Calculated properties

- clean Mo(110) surface, band of the symmetric C-H stretch of CH3 bonded to Al (one mode per cell) at the reacting site after the step AlMe3 → AlMe2* + Me*, 1.1 nm² cell: r²SCAN+rVV10 (remark: the product may have lower forms) mean length of the bonds involved in the stretch 1.095 Å, bond-parallel Cartesian force constant k∥ between the two bonded atoms 29.9 eV/Å²
- the reaction TiO(CH3CH(CH3)O)2* → Ti(CH3CH(CH3)O)2* + O* on N/Ti-terminated TiN(100): r²SCAN+rVV10//rev-vdW-DF2 (remark: this method puts whole depositions too far uphill) ΔE_rxn (species adsorbed separately) 1.80 eV
- wurtzite gallium mononitride [P6_3mc, No. 186], gallium-site silicon neighboring gallium-site magnesium, charge 0: r²SCAN q_Bader(N) for one atom 1.1 Å from the defect center -1.98 e, average net Bader charge of 2 nitrogen atoms at a distance of 2.4 Å from the defect centre -1.85 e, average net Bader charge of 2 nitrogen atoms at a distance of 2.6 Å from the defect centre -1.72 e, average net Bader charge of 4 gallium atoms at a distance of 2.7 Å from the defect centre 1.61 e, q_Bader(N) for one atom 3.2 Å from the defect center -1.85 e, q_Bader(N) for one atom 3.5 Å from the defect center -1.72 e
- a free-standing (111) film of 6 cation layers cut from monoclinic (P21/c) ZrO2, bare, doped with 2 La for Zr and 1 O vacancy per 49 Å² cell, dopants in the outermost cation layer: one-shot HSE06 on r²SCAN+rVV10 orbitals and geometries (remark: not checked against measurements; the k-mesh can miss a band edge) dopant-side surface ionization potential 7.16 eV, IP (far surface) 7.69 eV, χ (dopant-side surface) 1.90 eV, electron affinity of the far surface 2.43 eV, theoretical band gap (counting any surface states) 5.26 eV
- h-boron nitride [P6_3/mmc, No. 194], vacancy on the boron sublattice neighboring a nitrogen antisite on the boron site, at the measured lattice, charge 0, Cs symmetry, local vibrational mode: the only one, mainly a stretch of N-N: RPBE (remark: may lie within the host's longitudinal optical band) harmonic vibrational wavenumber 1552 cm-1
- the reaction N2H4* → NH2NH* + H* on Ir(111) precovered with 1.2 (EtCp) per nm², 1.61 nm² cell: RPBE//rev-vdW-DF2 forward activation barrier from the adsorbed reactant 0.93 eV, ETS − E(separately adsorbed products) 0.75 eV
- reaction RhCp(CO)2* → RhCp(CO)* + CO* on Rh(111) precovered with 7.6 CO per nm², 1.57 nm² cell: r²SCAN+rVV10//rev-vdW-DF2 (remark: the same calculation in rev-vdW-DF2 missed its lab check on clean surfaces' barriers; the slab's lower magnetic state isn't used) forward activation barrier from the adsorbed reactant 0.01 eV, Ea,app (from the gas-phase reactant) -3.40 eV, difference in gas-referenced transition-state energy between the covered and clean surfaces (covered − clean) 0.20 eV
- a 5-atom Al cluster on bare TaC(100), unreacted with the surface: r²SCAN+rVV10 (remark: this method missed its lab check; a larger cell may hold a lower, longer shape) E(heaped or upright) − E(flat-lying) 0.03 eV
- cobalt monosilicide [P2_13, No. 198], O atoms randomly occupying interstitial sites, 6.2 per 100 lattice sites, begun with parallel moments, atoms at rest, averaged over directions, two spin channels in parallel: r²SCAN + Kubo-Greenwood on PBEsol geometries (remark: not checked against measurements; spin mixing could raise it; unreliable and perhaps mostly an artifact, as the method gives even the perfect crystal a sizable resistivity; the host has few or slow carriers, so it may be off severalfold; this functional tends to overestimate metals' moments) residual resistivity ρ0 545 μΩ·cm, residual resistivity per unit defect concentration 87 μΩ cm per % of sites
- amorphous In-Ga-Zn-O (In:Ga:Zn = 3:2:1), Ga atom (bonded to 5 O; 2.66 Å from the defect) at an O vacancy holding two H (charge +2; as one H on metal and a hydroxyl; the missing O was bonded to 2 In and 2 Ga; nearest metals Ga at 1.7 Å, In at 2.3 Å, In at 2.4 Å, Ga at 2.6 Å and In at 3.5 Å): r²SCAN (remark: not checked against measurements; a learned potential made the glass; without the cell's charged background, about 0.2 eV higher per unit of positive charge; with the core hole its sign may differ) initial-state chemical shift of the Ga 1s binding energy from its mean in the defect-free film 0.21 eV, Ga 1s binding energy shift in the initial-state approximation, relative to the same atom without the defect 0.45 eV
- bare wurtzite ZnO(10-10), ordered monolayer of the alcohol C8H18O (R-OH → RO* + H*, R = octyl, H* on a surface anion), 4.47 molecules per nm², 3 per cell: r²SCAN+rVV10 on rev-vdW-DF2 geometries (remark: this kind of calculation missed its lab check; such changes were mostly too negative; protons moved, so the layer isn't quite the equation's product) vacuum level shift ΔE_vac on coating, excluding band bending -0.95 eV
- beta-gallium sesquioxide, gallium-site tin neighboring gallium-site calcium, charge +1, spin 1/2, on the Ga site with 6 O at a mean 2.00 Å and the Ga site with 6 O at a mean 2.00 Å, about C1 symmetry, nucleus: Ca with 6 O at 2.12 to 2.32 Å, part of the defect, 2.3 Å from the atom with the most spin: HSE06 (remark: the isotropic part lacks core polarization) isotropic ⁴³Ca hyperfine coupling a 2.09 MHz, anisotropic ⁴³Ca hyperfine constant b (A∥ = a + 2b) -0.52 MHz